Simulation summary

| crystal | space group | system | theory | remark | result |
|---|---|---|---|---|---|
| RuMn2V3 (103) surface | #123 | - | r²SCAN | on (103), with the saddle 0.23 eV below the gas | H2O dissociation barrier starting from the gas-phase molecule at the r2SCAN level 0.00 eV |
| Ta2Ti2C3 (10-17) surface | #166 | - | r²SCAN | on (10−17), with the saddle 0.63 eV below the gas | H2O dissociation barrier starting from the gas-phase molecule at the r2SCAN level 0.00 eV |
| TiZr2N (103) surface | #71 | - | the study of a molecule's splitting in DFT (r²SCAN, on a path from the gas that only a learned potential relaxed) | on (103) | H2O dissociation barrier starting from the gas-phase molecule at the r2SCAN level 0.00 eV |
| RhB | P63/mmc | (10-12) surface | r²SCAN | on (10−12), with the saddle 0.03 eV below the gas | H2O dissociation barrier starting from the gas-phase molecule at the r2SCAN level 0.00 eV |
| NiTc3 (10-10) surface | #194 | - | r²SCAN | on (10−10), with the saddle 0.16 eV below the gas | H2O dissociation barrier starting from the gas-phase molecule at the r2SCAN level 0.00 eV |
| Mn5B6 (131) surface | #65 | - | r²SCAN | on (131), O next to Mn, H to B and Mn | H2O dissociation barrier starting from the gas-phase molecule at the r2SCAN level 0.29 eV; final-state energy for H2O dissociation onto adjacent sites (r2SCAN) -0.51 eV |
| Ni2TiB4 (112) surface | #71 | - | r²SCAN | on (112), with the saddle 0.10 eV below the gas | H2O dissociation barrier starting from the gas-phase molecule at the r2SCAN level 0.00 eV |
| CuAu-ordered InAlAs2 | P-4m2 | (112) surface | r²SCAN | on (112), with the saddle 0.69 eV below the gas | H2O dissociation barrier starting from the gas-phase molecule at the r2SCAN level 0.00 eV |
| Ni6NbHf (010) surface | #25 | - | r²SCAN | on the HfNi3 side of (010), with the saddle 0.63 eV below the gas | H2O dissociation barrier starting from the gas-phase molecule at the r2SCAN level 0.00 eV |
| rock-salt zirconium nitride (100) surface | - | - | r²SCAN | on (100), with the saddle 0.45 eV below the gas | H2O dissociation barrier starting from the gas-phase molecule at the r2SCAN level 0.00 eV |
| Zr3Hf (11-21) surface | #194 | - | r²SCAN | on (11−21), with the saddle 0.98 eV below the gas | H2O dissociation barrier starting from the gas-phase molecule at the r2SCAN level 0.00 eV |
| CsCl-type InRh (210) surface | #221 | - | r²SCAN | on (210), nearest to Rh | H2O dissociation barrier starting from the gas-phase molecule at the r2SCAN level 0.30 eV; ΔE‡_diss(H2O*, r²SCAN) 0.76 eV; r2SCAN saddle-point energy for H2O dissociation 0.3 eV |
| Hg7Mg2 (10-11) surface | #164 | - | r²SCAN | on (10−11), with the saddle 0.10 eV below the gas | H2O dissociation barrier starting from the gas-phase molecule at the r2SCAN level 0.00 eV |
| CoMg (111) surface | #227 | - | r²SCAN | on (111), with the saddle 0.40 eV below the gas | H2O dissociation barrier starting from the gas-phase molecule at the r2SCAN level 0.00 eV |
| CdTi3C2 MAX phase (0001) surface | - | - | the study of a molecule's splitting in DFT (r²SCAN, on a path from the gas that only a learned potential relaxed) | on the Ti side of (0001) | H2O dissociation barrier starting from the gas-phase molecule at the r2SCAN level 0.00 eV |
| AlB2-type TaB2 | P6/mmm | (10-11) surface | r²SCAN | on (10−11), with the saddle 0.05 eV below the gas | H2O dissociation barrier starting from the gas-phase molecule at the r2SCAN level 0.00 eV |
| Th6Mn23-type Fe23Zr6 (100) surface | - | - | r²SCAN | on the Zr4Fe3 side of (100), with the saddle 0.72 eV below the gas | H2O dissociation barrier starting from the gas-phase molecule at the r2SCAN level 0.00 eV |
| Zr2YN3 (01-12) surface | #164 | - | the study of a molecule's splitting in DFT (r²SCAN, on a path from the gas that only a learned potential relaxed) | on (01−12) | H2O dissociation barrier starting from the gas-phase molecule at the r2SCAN level 0.00 eV |
| CuGeAsS | R3m | (11-20) surface | r²SCAN | on (11−20), with the saddle 0.09 eV below the gas | H2O dissociation barrier starting from the gas-phase molecule at the r2SCAN level 0.00 eV |
| IrTm5Sb2 (100) surface | #55 | - | r²SCAN | on (100), with the saddle 0.74 eV below the gas | H2O dissociation barrier starting from the gas-phase molecule at the r2SCAN level 0.00 eV |
| Ti3TaN | Pm-3m | (100) surface | r²SCAN | on the TiTa side of (100), with the saddle 0.78 eV below the gas | H2O dissociation barrier starting from the gas-phase molecule at the r2SCAN level 0.00 eV |
| CoMn3B4 (101) surface | #6 | - | r²SCAN | on the MnB side of (101), O next to Mn, H to B and Mn | H2O dissociation barrier starting from the gas-phase molecule at the r2SCAN level 0.09 eV |
| Ir2Fe (013) surface | #71 | - | r²SCAN | on (013), O next to Fe, H to Ir | H2O dissociation barrier starting from the gas-phase molecule at the r2SCAN level 0.11 eV; ΔE‡_diss(H2O*, r²SCAN) 0.71 eV; r2SCAN saddle-point energy for H2O dissociation 0.11 eV; final-state energy for H2O dissociation onto adjacent sites (r2SCAN) -0.81 eV |
| Ru2ZrHf (110) surface | #225 | - | r²SCAN | on (110), with the saddle 0.60 eV below the gas | H2O dissociation barrier starting from the gas-phase molecule at the r2SCAN level 0.00 eV |